Simulation summary

Calculations on a neutral Ti vacancy in TiCoPdGa (I-4m2) (32-atom cell) with r2SCAN-L yield a density of states within about 0.4 eV of the Fermi level of 0.528 states/eV per atom.